DFT results

LDA run on monoclinic CrMo3N2 (C2/m) finished: mean distance from the Cr site to its 3 nearest neighbours = 1.969 Å